DFT results

Task: estimate the PBEsol result for a SrAg2Bi2(1 0 2) slab [P4/nmm].
Answer: E_surf 0.58 J/m2

Task: estimate the r²SCAN+rVV10 result for an AgCd2AlTe4(1 0 2) slab [I-4].
Answer: E_surf 0.41 J/m2

Task: estimate the r²SCAN result for a ScPt2(1 1 4) slab [I41/amd].
Answer: E_surf 1.87 J/m2

Task: estimate the r²SCAN result for the (211) surface of Sc3MgRh4 [Im-3m].
Answer: E_surf 2.01 J/m2